Simulation summary

When Mg4PdTl (space group I422) is calculated with PET-OMat-S (machine-learned potential), the volume is 21.5 Å³ per atom. When 2H-WTe<sub>2</sub> (space group P6<sub>3</sub>/mmc, No. 194) is calculated with r2SCAN+rVV10, the average lattice thermal conductivity at 300 K is 18.22 W/(m K), the κ<sub>ph</sub>(300 K) perpendicular to the c axis is 26.17 W/(m K) and the Tr(κ<sub>L</sub>)/3 at 300 K with zero isotopic mass variance is 18.80 W/(m K). When Ti2SiGe3 (space group Amm2) is calculated with PBEsol, the DOS within ~0.2 eV of E<sub>F</sub> is 0.857 states/eV per atom, the isotropically averaged Drude plasma energy is 5.512 eV and the mean ρ<sub>0</sub> × λ over crystal directions is 8.313 10⁻¹⁶ Ω m². When orthorhombic Ti<sub>3</sub>InO (space group Cmmm, No. 65) is calculated with AM05, the volume is 14.8 Å³ per atom. When tetragonal LaYV<sub>2</sub>O<sub>8</sub> (space group I-4m2, No. 119) (at 3 GPa) is calculated with HSE06, the volume is 13.9 Å³ per atom. We ran r²SCAN on La3YO (space group Pm-3m) (on the lattice of La3InO) and found that its electron-phonon mass enhancement parameter λ is 0.627 and its electron mean free path at 300 K is 4.316 nm. When monoclinic PtAu<sub>3</sub> (space group C2/m, No. 12) (under biaxial strain of +2.4% in the (001) plane) is calculated with EAM (force field), the E(ε) − E(0) is 5.743 meV atom⁻¹ and the mean in-plane normal stress in the tension-positive convention is 1.937 GPa. We ran MACE-MPA-0 (machine-learned potential) on orthorhombic HfNbN (space group Pmn2<sub>1</sub>, No. 31) and found that its G<sub>VRH</sub> is 103.9 GPa, its polycrystalline Young's modulus (Hill) is 269.0 GPa, its ν<sub>VRH</sub> is 0.294, its v<sub>L</sub> (polycrystal) is 5.728 km s⁻¹, its S-wave velocity of the polycrystalline material is 3.092 km s⁻¹ and its elastic Debye temperature θ<sub>D</sub> is 421.0 K.